Calculated properties

PET-OMat-S (machine-learned potential) gives Ca substituting for Eu in CsEuF3 (Pm-3m) (1 in 8) a substitution energy E_sub of -0.69 eV.
MS-B86bl predicts that a Ru-for-Sn substitution (Ru_{Sn}) (3-fold site) in tritin tetroxide (P2₁/c) (1 in 12) (remark: doubtful: it includes the strain energy of another functional's geometry) has a substitution energy E_sub of 4.05 eV.
PET-OMat-S (machine-learned potential) gives Sr substituting for Yb in MgYbGa4 (P-6m2) (1 in 6) a substitution energy E_sub of 0.32 eV.
r2SCAN+SOC gives a Sn-for-As substitution (Sn_{As}) in In₄P₃As (Pmm2) (1 in 4) a substitution energy E_sub of 1.88 eV.